{"formula": "BaSr2Cl6 (barium strontium chloride)", "sg": "P-6", "xc": "HSE06@PBE", "computed band gap [eV]": 5.9}